Simulation summary

Compound & Symmetry & System & Functional & Remark & Computed VBM–CBM gap [eV] & measured \\
\hline
Ru2GeO & P-6m2 & - & PBE & - & 0.0 & - \\
SnZn4O5 & R3m & - & PBE+D3(BJ) & - & 0.0 & - \\
TaRuBa2O6 & P4/mmm & (001) in-plane biaxial strain of +3%, no out-of-plane cell relaxation & HSE06 & - & 0.0 & - \\
AlNiZr & P-62m & (11-20) plane strained biaxially by +1% & PBEsol & - & 0.0 & - \\
Sb2S3 & R-3m & - & LDA & doubtful: the gap is so narrow that the bands may be crossed or inverted & 0.1 & Sb2S3 (orthorhombic): band gap 1.7 eV (0 K, approximate) \\
ordered Hg0.5Zn0.5Se & C2/m & - & HSE06 & - & 0.0 & - \\
ordered Ge0.125Si0.875 & P3m1 & - & r2SCAN+rVV10 & - & 0.5 & - \\
NiPt2IrGe2 & P-4m2 & - & r2SCAN & - & 0.0 & - \\
ordered CdI1.5Cl0.5 & R-3m & (0001) plane strained biaxially by -0.8% & r2SCAN+D3(BJ) & - & 2.3 & - \\
ordered Ge0.25Si0.75O2 & P2/m & (001) plane strained biaxially by +2% & WC & - & 3.1 & - \\
rhombohedral CsGeBr3 & R3m & +2.25% shear strain between [0001] and [11-20] & r2SCAN+D3(BJ) & - & 0.7 & - \\
GaInSSe & Pm & ε_[100] = +1.5%, uniaxial & PBE0@PBE & - & 2.0 & - \\